Computed values

| formula | symmetry | system | method | remark | result | experimental value |
|---|---|---|---|---|---|---|
| monoclinic ZnSnS2 | No. 12 | - | HSEsol | - | computed band gap 0.22 eV | - |
| tetragonal Mn2As | No. 129 | - | DFT (r2SCAN) | - | electronic density of states near the Fermi level (within about 0.2 eV) 0.524 states/eV per atom; electron spin polarization in an energy window around EF -9.23 %; highest spin magnetic moment among all atomic sites 4.022 μB | ordered moment 3.5 μB (tetragonal, for Mn, 290 K, Mn II site) |
| ZrIr2Pd | P4/mmm | - | r2SCAN+rVV10 | - | computed band gap 0.00 eV | - |
| AuAg | I41/amd | - | hybrid DFT (HSE06) | - | enthalpy of formation -0.06 eV atom⁻¹ | Ag0.5Au0.5 (alloy, Fm-3m): formation enthalpy -0.95 kcal/mol (solid solution) |
| orthorhombic Mg2ZnO3 | No. 63 | - | AM05 | - | computed band gap 2.39 eV | - |
| orthorhombic ordered CaCuSb0.5As0.5 | No. 74 | - | OFR2 | - | mean atomic volume 20.7 Å3/atom | - |
| orthorhombic WTiMo2C4 | No. 25 | - | SevenNet-0 (machine-learned potential) | - | VRH shear modulus G 133.5 GPa; isotropic Young's modulus in the Voigt–Reuss–Hill (VRH) scheme 351.4 GPa; Poisson's ratio (Voigt–Reuss–Hill average) 0.316; polycrystalline longitudinal sound velocity 7.317 km s⁻¹; polycrystalline transverse sound velocity 3.793 km s⁻¹; Debye temperature from elastic wave velocities 576.3 K | - |
| hexagonal VO3 | No. 182 | - | PBEsol+SOC | doubtful: the run may have ended in a false, metastable or unconverged electronic or spin state | net magnetization 0.00 μ_B/atom | - |
| Ta5V | Cmmm | +2.25% biaxial strain in the (010) plane | DFT (r2SCAN) | - | a-axis lattice constant 4.728 Å; length of lattice vector b 13.43 Å; unit-cell parameter c 3.332 Å; calculated density 15.00 g cm⁻³; mean nearest-neighbor separation 2.752 Å; shortest bond length from Ta to its first coordination sphere 2.706 Å | - |
| AlGe2Sb | I-42d | +1.6% biaxial strain in the (001) plane | DFT (PBEsol) | - | mean atomic volume 26.7 Å3/atom | - |
| Ti6MoSn | Pm-3 | - | r2SCAN+SOC | - | mean atomic volume 17.2 Å3/atom | - |
| Ti3In | Fmmm | - | vdW-DF3-opt1 | doubtful: the average over energy may be far from the value at the Fermi level itself, and can even change the other way | electronic density of states near the Fermi level (within about 0.4 eV) 1.147 states/eV per atom | - |
| orthorhombic AlGa2B2P5 | No. 44 | - | SevenNet-0 (machine-learned potential) | - | mean atomic volume 16.7 Å3/atom | - |
| triclinic Mg4Hg2Te3S3 | No. 1 | - | r2SCAN+D3(BJ)-ATM | - | enthalpy of formation -0.94 eV atom⁻¹ | - |
| rhombohedral ordered In0.75Al0.25Sb | No. 160 | - | MS-PBEl | - | mean atomic volume 34.0 Å3/atom | - |
| V8Au | I4/mmm | - | PET-OMat-S (machine-learned potential) | - | mean atomic volume 13.9 Å3/atom | - |